First-principles data

Formula; Space group; Method; Electronic permittivity; Ionic permittivity; Refractive index; Birefringence; Reflectance below the gap; Electronic polarisability [Å³ per formula unit]; lab value
tetragonal Al2CO; #115; r2SCAN; 5.02; 5.81; 2.24; 0.198; 0.147; 6.07; Al2CO (hexagonal, P63mc): refractive index = 2.16 (at 589 nm, along c)
monoclinic O8TlV3; #11; r2SCAN; 4.91; 17.3; 2.22; 0.329; 0.143; 22.1; -